Simulation summary

## Cs2HOCl, (010) film, about 9 Å thick (on the ordered crystal's own axes), with Tl for the outermost Cs
HISS results
computed band-gap energy: 4.98 eV

## Si4CSn2Ge (space group P-4m2)
r2SCAN meta-GGA results
computed band-gap energy: 0.00 eV

## (110)-oriented NbMo2 surface (space group I4/mmm), 6.7-Å-thick slab
HISS results
computed band-gap energy: 0.00 eV

## CoNi5 (space group P-6m2), (11-20) surface, 6.1 Å film
HSE06 hybrid DFT results
computed band-gap energy: 0.00 eV

## (010)-oriented Li2PbO3 surface (space group C2/c), 4.6-Å-thick slab
HSE06 hybrid DFT results
computed band-gap energy: 2.52 eV

## Bi2AsSe (space group R-3m), (11-20) surface, 10.2 Å film
HISS results
computed band-gap energy: 0.00 eV

## Cu2GeSe3 (space group Cm)
MS-B86bl results
computed band-gap energy: 0.00 eV
experiment: Cu2GeSe3 (Imm2): band gap = 0.78 eV (direct)

## (100)-oriented AgCuF3 surface (space group Pnma), 11.1-Å-thick slab
HSE06 hybrid DFT results
remark: doubtful: the cells may differ in a second way, such as a distortion that only some of them made, so their differences needn't come from the stated change
computed band-gap energy: 2.81 eV

## V2WMo2 (space group R-3m), (0001) surface, 8.9 Å film
MS-B86bl results
computed band-gap energy: 0.00 eV

## (11-20)-oriented CaCu2Si surface (space group R-3m), 8.1-Å-thick slab
HSE06 hybrid DFT results
computed band-gap energy: 0.00 eV

## Hf4Si3Ge (space group Pm-3m)
sX-LDA results
computed band-gap energy: 0.00 eV

## (100)-oriented Mg2ZnSSe2 surface (space group Cmc21), 6.2-Å-thick slab
HISS+SOC results
computed band-gap energy: 3.91 eV

## CuMnBiSe3 (space group P21/m)
HLE16 results
remark: not the ground state
computed band-gap energy: 0.57 eV

## Ca3Y3P3Te2S (space group Cm)
AM05 results
computed band-gap energy: 0.50 eV

## Ca4AsP7 (space group Cm)
AM05 results
computed band-gap energy: 0.00 eV

## (001)-oriented Pd8AuZn2 surface (space group C2/m), 11.8-Å-thick slab
HSE06 hybrid DFT results
computed band-gap energy: 0.00 eV

## Ag2HgGeSe3Te (space group Cm)
HSE06 hybrid DFT results
computed band-gap energy: 0.38 eV

## Nb3WMo2 (space group Imma)
HSE06 hybrid DFT results
computed band-gap energy: 0.00 eV

## (100)-oriented TiNbMo4 surface (space group Cmmm), 8.9-Å-thick slab
DFT (PBEsol) results
computed band-gap energy: 0.00 eV

## MgHg2Te3 (space group Imm2)
HSEsol results
computed band-gap energy: 0.84 eV

## (001)-oriented Pb5SSe2Te2 surface (space group Immm), 11.0-Å-thick slab
HSE06 hybrid DFT results
computed band-gap energy: 0.56 eV

## (001)-oriented NaCrF6 surface (space group Fm-3m), 8.1-Å-thick slab
DFT (PBEsol) results
computed band-gap energy: 0.00 eV

## Hg2NbF6 (space group P-31m)
HSE06 hybrid DFT results
computed band-gap energy: 0.00 eV

## ZnBi2O6 (space group P-31m), (10-11) surface, 9.7 Å film
DFT (PBEsol) results
computed band-gap energy: 0.17 eV
experiment: bulk ZnBi2O6 (P42/mnm): optical gap = 1.53 eV (diffuse reflectance)